DFT results

β-Si3N4 [P63/m], started as P63 by r²SCAN+D4 (remark: doubtful: it includes the strain energy of another functional's geometry) → ΔE (vs. P63/m phase) 0.02 meV atom⁻¹